Simulation summary

Calculations on LiMnUSe$_{4}$ in Imma with HSE06 yield a theoretical band gap of 0.28 eV.
With r2SCAN+rVV10, we obtain for C$_{9}$H$_{13}$Cl$_{2}$CoNS$_{2}$ in P$\bar{1}$ a theoretical band gap of 1.52 eV.
With r2SCAN+rVV10, we obtain for Ba$_{4}$SeS$_{3}$ in P2/m a theoretical band gap of 2.10 eV.
With r2SCAN+rVV10, we obtain for Sr$_{2}$ZnBiSb in P2$_{1}$/m a theoretical band gap of 0.00 eV.
With HSE06, we obtain for SnSi$_{2}$Se$_{6}$ in C2/c a theoretical band gap of 2.04 eV.
With HSE06, we obtain for NiInF$_{6}$ in P$\bar{1}$ a theoretical band gap of 2.87 eV.
With HSE06, we obtain for RbK2TlI4 in P2/m a theoretical band gap of 4.26 eV.
Calculations on C$_{8}$H$_{12}$N$_{2}$O$_{6}$ in P2$_{1}$ with HSE06 yield a theoretical band gap of 5.90 eV.
Calculations on Y$_{6}$Al$_{2}$SiS$_{14}$ in P3 with HSE06 yield a theoretical band gap of 3.43 eV.
Calculations on C$_{5}$H$_{12}$Cl$_{2}$N$_{4}$OZn in P$\bar{1}$ with HSE06 yield a theoretical band gap of 5.77 eV.
Calculations on PtZr$_{6}$N$_{4}$ in Cmcm with HSE06 yield a theoretical band gap of 0.00 eV.
Calculations on Hf$_{3}$TiTe$_{8}$ in R$\bar{3}$m with r2SCAN+rVV10 yield a theoretical band gap of 0.00 eV.